Formula & Symmetry & Method & Remark & Result \\
\hline
rhombohedral Na$_4$Sc$_3$CrTe$_8$ & #166 & r2SCAN+rVV10 & - & NN Cr–Te separation 2.82 Å; NN Sc–Te separation 2.92 Å; NN Na–Te separation 3.15 Å \\
orthorhombic BaLa$_2$MnN$_4$ & #63 & r2SCAN & - & average Bader charge of Ba 1.39 e; average Bader charge of La 1.82 e; average Bader charge of Mn 1.39 e; average Bader charge of N -1.60 e \\
Cs4HTeBr & I4mm & r2SCAN+rVV10 & - & Cs 5p orbital occupancy per atom 6.0; VBM-referenced center of mass of the occupied Cs 5p partial DOS -8.76 eV; H 1s orbital occupancy per atom 1.7; VBM-referenced center of mass of the occupied H 1s partial DOS -0.92 eV; Te 5s orbital occupancy per atom 1.8; VBM-referenced center of mass of the occupied Te 5s partial DOS -8.77 eV \\
tetragonal Ca$_2$Rh$_5$SnSi$_2$ & #127 & r2SCAN & - & principal component of the electric field gradient at the silicon site -1.93 ×10²¹ V/m²; asymmetry parameter of the electric field gradient at Si 0.46 \\
triclinic C$_{15}$H$_{11}$FO & #2 & r2SCAN with spin–orbit coupling & - & E$_g$ (r2SCAN+SOC) 2.44 eV \\
orthorhombic Ti$_3$Rh$_4$Ga & #51 & r2SCAN & - & mean imaginary dielectric constant ε₂ due to interband transitions at wavelengths of 800 to 2500 nm 37 \\
orthorhombic Ni$_3$GeS & #26 & r2SCAN & - & ρλ product along the least favorable axis 35.6 ×10⁻¹⁶ Ω m² \\
monoclinic C$_{16}$H$_8$O$_8$Th & #15 & r2SCAN+rVV10 & - & Bader volume averaged over Th sites 16.8 Å3; Bader volume averaged over H sites 6.3 Å3; Bader volume averaged over C sites 9.9 Å3; Bader volume averaged over O sites 15.2 Å3 \\
La3Ir3O11 & Pn-3 & r2SCAN & - & Fermi-level density of states 0.24 per eV per atom \\
cubic ScFe$_2$ & #227 & r2SCAN & - & optical reflectivity R at 450 nm 53 %; optical reflectivity R at 550 nm 58 %; optical reflectivity R at 633 nm 61 %; optical reflectivity R at 650 nm 61 % \\
tetragonal CrRh$_2$Ir$_5$ & #139 & r2SCAN & - & local magnetic moment on Cr 2.29 Bohr magnetons; local magnetic moment on Rh -0.21 Bohr magnetons \\
tetragonal Pt$_5$InTe & #123 & r2SCAN & metallic, and in good metals electrons carry most of the heat & B/G ratio 4.14; longitudinal sound velocity v$_L$ 3.79 km s⁻¹; transverse sound velocity 1.62 km s⁻¹; average sound velocity 1.83 km s⁻¹; Debye characteristic temperature 209 K; minimal lattice thermal conductivity (k$_{min}$) 0.58 W/(m·K) \\
hexagonal Y$_3$CuGa$_3$Si$_2$ & #189 & r2SCAN & - & calculated bandgap energy 0.00 eV \\
trigonal RbSnVBr$_6$ & #149 & r2SCAN+U+rVV10 shifted to the HSE06 gap & - & static index of refraction (electronic only) 2.22; high-frequency relative permittivity 4.91; n at 589 nm 1.84; optical anisotropy Δn in the long-wavelength limit 0.415; optical anisotropy Δn (589 nm) 0.212; threshold energy for direct absorption of 1 per micrometer 1.07 eV \\
Ba2MgAl7 & P-4m2 & r2SCAN & - & Fermi-level density of states 0.23 per eV per atom \\
triclinic C$_{22}$H$_{16}$N$_6$O$_{10}$Zn & #2 & r2SCAN+rVV10 & - & effective mass of electrons at an angle of 13° to the crystallographic a axis 4.6 mₑ; conduction-band effective mass at 14° from the normal to the (001) plane 8.9 mₑ; conduction-band effective mass at 23° to the b direction 9.1 mₑ \\